{"compound": "TiWMo2Se4Te4", "space_group": "Cm", "method": "rev-vdW-DF2", "electronic density of states near the Fermi level (within about 0.4 eV) [states/eV per atom]": 0.436, "WMoSe2Te2–TiMoSe2Te2 mixing energy (C2/m endmembers as reference) [meV/atom]": 0.742}
{"compound": "HfW3N2", "space_group": "P4mm", "system": "point defect C_N (next to 4 Hf and 2 W), on 1 of 8 sublattice sites", "method": "PBEsol", "electronic density of states near the Fermi level (within about 0.4 eV) [states/eV per atom]": 0.352}
{"compound": "SrMg6Au4", "space_group": "P-6m2", "system": "neutral Au vacancy (9-fold site), 33-atom cell", "method": "PBEsol", "electronic density of states near the Fermi level (within about 0.4 eV) [states/eV per atom]": 0.432}
{"compound": "NbW3S4Te4", "space_group": "Pm", "system": "point defect Fe_W (next to 1 S), on 1 of 6 sublattice sites", "method": "HSE06", "electronic density of states near the Fermi level (within about 0.4 eV) [states/eV per atom]": 0.190, "spin polarization ratio near the Fermi energy [%]": 23.37, "total spin magnetic moment of the cell [μB]": 1.134, "maximum local spin moment [μB]": 3.052}
{"compound": "Ir2ZnGa", "space_group": "Fm-3m", "system": "neutral point defect V_Ir, calculated in a cell of 32 atoms", "method": "PBEsol", "electronic density of states near the Fermi level (within about 0.4 eV) [states/eV per atom]": 0.345}
{"compound": "Pt6AgIn", "space_group": "P4/mmm", "system": "point defect Li_Ag, on 1 of 4 sublattice sites", "method": "HISS", "electronic density of states near the Fermi level (within about 0.4 eV) [states/eV per atom]": 0.606}
{"compound": "HfTi4C2N3", "space_group": "C2/m", "system": "neutral point defect N_C, calculated in a cell of 30 atoms", "method": "r2SCAN", "electronic density of states near the Fermi level (within about 0.4 eV) [states/eV per atom]": 0.339}
{"compound": "YScIr", "space_group": "P31m", "method": "HSE06", "electronic density of states near the Fermi level (within about 0.4 eV) [states/eV per atom]": 0.853}